First-principles data

formula	functional	remark	reaction energy (each species adsorbed separately) [eV]
elementary step CHCHCHCHC* + * → CCHCHCHC* + H* on Ru(10-15)	r²SCAN+rVV10//rev-vdW-DF2	not checked against measurements	-0.76
elementary step N2H4* + Br* → NH2NH* + HBr* on Mo(111)	r²SCAN+rVV10//rev-vdW-DF2	not checked against measurements	1.51